Calculated properties

formula  space group  system  method  remark  result
IrSi  Pnma, no. 62  MnP prototype, b < a < c setting, pure shear stress on (101) along [010], other strains free to relax  r²SCAN  -  strain energy at 1.4% shear strain 1.0 meV/atom; strain energy at 3.5% shear strain 6.1 meV/atom; strain energy at 7% shear strain 23.8 meV/atom; strain energy at 10.5% shear strain 50.8 meV/atom; strain energy at 14% shear strain 82.6 meV/atom
RuSi  Pm-3m, no. 221  stretched along [221], otherwise unconstrained  r²SCAN  -  stored elastic energy at 1% elongation 0.8 meV/atom; stored elastic energy at 2.5% elongation 5.2 meV/atom; stored elastic energy at 5% elongation 20.8 meV/atom
TiAl  P4/mmm, no. 123  L1₀, uniaxial tension along [110], other stresses relaxed  r²SCAN  past the first instability in r2SCAN  stored elastic energy at 16.2% elongation 120.6 meV/atom; stored elastic energy at 17.5% elongation 131.4 meV/atom
WC  P-6m2, no. 187  WC-type phase, stretched in the [2-1-13] direction under uniaxial stress conditions  r²SCAN  -  stored elastic energy at 1% elongation 2.3 meV/atom; stored elastic energy at 2.5% elongation 14.1 meV/atom; stored elastic energy at 5% elongation 53.1 meV/atom; stored elastic energy at 7.5% elongation 111.8 meV/atom; stored elastic energy at 10% elongation 185.2 meV/atom; stored elastic energy at 12.5% elongation 269.0 meV/atom
MgF2  P42/mnm, no. 136  rutile-type structure, shear on (110) along [001], other stresses relaxed  r²SCAN  -  strain energy at 21% shear strain 82.0 meV/atom; strain energy at 24.5% shear strain 108.3 meV/atom; strain energy at 28% shear strain 134.9 meV/atom
GeTe  R3m, no. 160  polar rhombohedral structure, in uniaxial strain normal to (0001), lateral lattice held  r²SCAN  -  stored elastic energy at 1.2% elongation 0.4 meV/atom; stored elastic energy at 3% elongation 2.2 meV/atom; stored elastic energy at 6% elongation 7.6 meV/atom; stored elastic energy at 9% elongation 14.9 meV/atom; stored elastic energy at 12% elongation 23.4 meV/atom; stored elastic energy at 13.5% elongation 27.8 meV/atom
CoSi  P213  B20 structure, in shear on (001) along [010], other stresses relaxed  r²SCAN  -  strain energy at 16.4% shear strain 105.8 meV/atom; strain energy at 17.5% shear strain 117.7 meV/atom; strain energy at 21% shear strain 152.5 meV/atom
Co  P63/mmc, no. 194  under (0001)[1-100] shear, all other stress components relaxed  GGA-PBEsol  -  strain energy at 14% shear strain 48.9 meV/atom